{"formula": "tetragonal (P42/nmc) HfO2 with La on 6.25% of the cation sites and V on 6.25% of the cation sites", "case": "stress-free, one quasi-random Hf28La2V2O64 cell", "xc": "DFT-LDA", "remark": "not checked against measurements; the tetragonal cell is distorted, and is tetragonal only on average", "theoretical band gap (counting any defect levels) [eV]": 2.23}
{"formula": "amorphous Ga-Zn oxide (Ga:Zn = 1:5)", "case": "O atom (bonded to 4 Zn; 3.00 Å from the defect) at an O vacancy (charge 0; the missing O was bonded to 4 Zn; nearest metals Zn at 1.5 Å, Zn at 1.8 Å, Zn at 1.9 Å, Zn at 2.5 Å and Zn at 3.3 Å)", "xc": "r2SCAN meta-GGA", "remark": "such values missed their lab check; a learned potential made the glass", "¹⁷O NMR quadrupolar coupling parameter C_Q [MHz]": -2.10, "η_Q": 0.77}
{"formula": "α-cristobalite SiO2(101) surface with 4.9 single silanol groups per nm²", "case": "band of the torsion of OH bonded to Si (one mode per cell) at the reacting site after the step O-HfCl(OH)2* + H2O → O-Hf(OH)3* + HCl (earlier: HfCl4 binds at O-H and loses Cl as HCl, then H2O replaces the grafted group's Cl with OH, releasing HCl (twice)), cell covering 1.6 square nanometres", "xc": "r²SCAN+rVV10", "remark": "not checked against measurements; the product may have lower forms", "out-of-plane IR intensity per cell [km/mol]": 24}
{"formula": "MoO2Br2(a) → MoO2Br(a) + Br(a) on Si-terminated t-MoSi2(112) predosed to a coverage of 7.3 H atoms/nm²", "case": "1.24 nm² of surface per periodic cell", "xc": "harmonic transition-state theory on RPBE//rev-vdW-DF2", "remark": "the surface itself rearranges; the layer rearranges into a higher form than its reference, and a lower one may exist; the saddle has no imaginary mode on a rigid slab; may be too fast, as any rise to the separated fragments isn't counted", "log10 of the forward rate constant in s⁻¹ at 200 °C": 3.8, "log10 of the forward rate constant in s⁻¹ at 300 °C": 5.3, "log10 of the forward rate constant in s⁻¹ at 400 °C": 6.4}
{"formula": "cubic cobalt", "sg": "Fm-3m", "case": "pair of substitutional manganese (replacing cobalt) and interstitial nitrogen atoms, 108-atom host supercell", "xc": "r2SCAN meta-GGA", "remark": "not checked against measurements; r2SCAN overstates cobalt's moment; the functionals find different magnetic states; only an order of magnitude, with no vibrational entropy", "log10 of the equilibrium association constant K = [XY]/([X][Y]) in dilute solution at 100 °C (pair and free-solute concentrations per host atom)": 5.2, "log10 of the equilibrium association constant K = [XY]/([X][Y]) in dilute solution at 400 °C (pair and free-solute concentrations per host atom)": 3.2}
{"formula": "amorphous In-Ga-Zn-O (In:Ga:Zn = 1:1:4)", "case": "Zn atom (bonded to 4 O; 3.80 Å from the defect) at an O vacancy (charge +2; the missing O was bonded to 1 In, 1 Ga and 2 Zn; nearest metals Zn at 2.6 Å, In at 2.6 Å, Ga at 2.7 Å, Zn at 2.8 Å and Ga at 3.2 Å)", "xc": "HSE06 on r²SCAN geometries", "remark": "such values missed their lab check; a learned potential made the glass", "⁶⁷Zn quadrupolar coupling constant C_Q [MHz]": 30.2}
{"formula": "silicon", "case": "defect pair of bismuth on a lattice site and sulfur on a lattice site, q = +1, C3v", "xc": "HSE06 at r²SCAN's lattice", "mean S–Si distance over 3 neighbors of the defect S atom in a 64-site cell with one k-point [Å]": 2.297}
{"formula": "amorphous In-Zn-O with In:Zn = 5:1", "case": "O atom (bonded to 4 In at 2.07 to 2.46 Å), pristine structure from quench run 7", "xc": "r²SCAN with semicore states", "remark": "such values missed their lab check; a learned potential made the glass", "¹⁷O NMR quadrupolar coupling parameter C_Q [MHz]": 3.36}